DFT results

[r2SCAN, for the best-conducting or the mean polarisation] CsKAu in C2/m, no. 12: E_pl of the lowest plasmon mode (best-conducting or average polarization) = 1.88 eV
[DFT (r2SCAN)] ScZr in Pmma: magnetization M = 0.00 μB/atom
[hybrid DFT (HSE06)] BaCuSi2P3 in P21/m: calculated minimum direct band gap = 1.72 eV
[DFT (r2SCAN)] CaCu2Au3 in P6/mmm: E_form = -0.35 eV per atom
[r2SCAN+rVV10] 2H epsilon-gallium(II) selenide: ρ = 5.02 g/cm3, E_compound − E_competing phases = -90 meV per atom, atomisation energy per atom = 3.53 eV per atom [measured: GaSe (phase not stated): density 5.03 g/cm³ (298 K)]
[r2SCAN+rVV10] cesium metagermanate in Cmcm, no. 63: E_form = -1.92 eV per atom
[a calculation of effective masses (r2SCAN on HSE06's structure, without spin-orbit coupling)] lead magnesium tungstate in Fm-3m, no. 225: mean hole effective mass m_h* = 0.53 m_0, m*_DOS,e = 2.64 m_0, electron effective mass in the lightest direction = 1.23 m_0, maximum directional electron effective mass = 1.23 m_0, energy of the next band above the CBM at the same k-point, relative to the CBM = 0.00 eV, hole density-of-states effective mass = 1.21 m_0
[r2SCAN+rVV10] Tl4CdI6 in P4/mnc: pressure coefficient of the mean refractive index = 87.66 10⁻³ per GPa, max. stress optical coefficient (SOC) = 68.3 per TPa, maximum acousto-optical figure of merit n⁶p²/(ρv³) for longitudinal sound waves = 371.62 10⁻¹⁵ s³/kg, max. Brillouin FOM (n⁷p²/ρv) = 1669.4 10⁻⁹ m² s/kg